Task: estimate the the study of adsorption in HSE06+D4 (starting from r²SCAN's structures) result for the (10-10) surface of IrSb (space group P63/mmc).
Answer: H adsorption energy (HSE06+D4) -0.58 eV, CO adsorption energy (HSE06+D4) -1.65 eV and HSE06-D4 adsorption energy of H relative to that of CO 1.07 eV

Task: estimate the r²SCAN result for Ba6Zr4O13 (space group P4/mmm).
Answer: mass density 5.87 g/cm3, formation energy with respect to competing phases 19 meV atom⁻¹, atomisation energy per atom 6.48 eV/atom and density of states at the Fermi level 0.06 per eV per atom

Q: What does r²SCAN give for the (11-20) facet of intermetallic K3Pd8Hg (space group P3m1, #156)?
A: The surface energy is 0.75 J/m^2.

Q: What does r²SCAN give for the silver tantalum sulfide AgTaS3 (space group Cmcm, #63)?
A: The bulk modulus is 93 GPa.

Q: What does r²SCAN+rVV10 give for the cesium gold tin telluride CsAuSn15Te15 (space group P1, #1)?
A: The E_form is -0.29 eV/atom.

Q: What does r²SCAN+rVV10 give for ordered Mg0.25Cd0.5Zn0.25S (space group I-4, #82)?
A: The E_form is -1.04 eV/atom.

Q: What does r²SCAN give for the (110) surface of LaMgCo4 (space group F-43m)?
A: The workfunction is 3.18 eV.

Task: estimate the r²SCAN+rVV10 result for the lithium barium gallium nitride LiBaGaN2 (space group P21/c, #14).
Answer: modulus of elasticity in shear 44 GPa and Young's modulus of elasticity 113 GPa

Q: What does r²SCAN give for AlMgYGeO6 (space group P21/c, #14)?
A: The calculated band gap Eg is 4.49 eV.

Task: estimate the r²SCAN result for the niobium oxide Nb6O (space group Pmma, #51).
Answer: mean atomic volume 16.2 Å³/atom

Q: What does r²SCAN+rVV10 give for SnZrSeS2 (space group Pnma, #62)?
A: The E_form is -1.25 eV/atom.

Task: estimate the r²SCAN result for the (100) surface of Ba3In2O6 (space group I4/mmm).
Answer: surface energy 0.82 J/m^2

Task: estimate the HSE result for Li2WO4·H2O (space group Ama2, #40).
Answer: calculated minimum direct energy gap 6.93 eV and calculated band gap with SOC 6.85 eV

Task: estimate the a fit to the RPA's screening (on r²SCAN's bands) result for the thallium tin fluoride TlSnF3 (space group R3c, #161).
Answer: inverse screening length μ 1.21 Å⁻¹

Q: What does HSE give for the rubidium copper thorium sulfide Rb2Cu2ThS4 (space group C2/m, #12)?
A: The calculated band gap with SOC is 2.10 eV and the formation energy with respect to competing phases is 11 meV atom⁻¹.

Q: What does GGA-PBEsol give for Ni2Ga2Al (space group P-3m1)?
A: The E_form is -0.52 eV/atom.

Q: What does r²SCAN give for the (110) facet of Lu2O2(CO3) (lutetium oxycarbonate) (space group Cmcm, #63)?
A: The VBM depth below vacuum is 6.86 eV.

Task: estimate the r²SCAN result for the (20-1) facet of BeTa4Si3As4 (space group Pm, #6).
Answer: surface energy 1.72 J/m^2

Task: estimate the r²SCAN result for the niobium vanadium manganese silicide Nb15VMn15Si (space group R3m, #160).
Answer: mean atomic volume 14.1 Å³/atom

Q: What does r²SCAN give for the (111) facet of yttrium bismuth oxide YBiO4 (space group P2/c, #13) (on: anion)?
A: The H adsorption energy at an anion site is -2.40 eV.

Task: estimate the HSE result for S4O11 (space group P21, #4).
Answer: calculated band gap Eg 4.63 eV

Task: estimate the r²SCAN+rVV10 result for the (11-20) facet of TaSeO3F3 (space group P3, #143).
Answer: surface energy 0.64 J/m^2

Task: estimate the the study of doping limits (r²SCAN, against HSE06's band edges) result for the calcium copper zirconium oxide CaCu2ZrO4 (space group Pbcm, #57).
Answer: depth of the n-type pinning level below the bottom of the conduction band 1.95 eV

Q: What does r²SCAN give for CsNb16V9Cr12Si6Bi2 (space group P-6m2)?
A: The mean atomic volume is 16.2 Å³/atom.